Computed values

[LDA] Zr3N2 [R3m], (11-20) surface, 8.0 Å film: work function Φ = 3.46 eV
[HSE03] MgInSnBi, (110) film, slab thickness of about 7 Å, indexed in the ordered cell, In atoms nearest the surface replaced with Tl (remark: doubtful: this k-mesh is coarse for a metal): work function Φ = 3.95 eV
[HSEsol] NiAu₂In, (100) film, ~8 Å thick ({110} of the parent tetragonal lattice), outermost In replaced by Al (remark: doubtful): work function Φ = 4.82 eV
[r2SCAN] Y₂Pt₂Bi (100) surface [#127], t_film = 3.9 Å: work function Φ = 4.30 eV
[SCAN+rVV10] Ca₃Bi₂Sb (101̄0) surface [#193], t_film = 7.2 Å (remark: doubtful): work function Φ = 3.57 eV
[r²SCAN+rVV10] IrCo₂Ni₂Al₅ (110) surface [#99], t_film = 8.2 Å: work function Φ = 4.97 eV
[PBEsol] Mg₄YCu₂ (101̄1) surface [#166], t_film = 12.2 Å: work function Φ = 3.67 eV
[HSE06] ordered Ta₀.₂₅Nb₀.₇₅Ru (110) surface [#123], t_film = 4.3 Å: work function Φ = 4.43 eV
[HSE06] Ni₂ZrGe₂ (100) surface [#129], t_film = 3.8 Å: work function Φ = 4.46 eV
[r²SCAN+SOC] RuPdGa₂ (110) surface [#123], t_film = 8.6 Å: work function Φ = 4.81 eV
[HSE06] Ag₂Cu₅ (100) surface [#139], t_film = 6.9 Å: work function Φ = 4.08 eV
[LDA] CaZn₂Al₂, (100) film, ca. 8 Å thick, outermost aluminum exchanged for germanium: work function Φ = 4.04 eV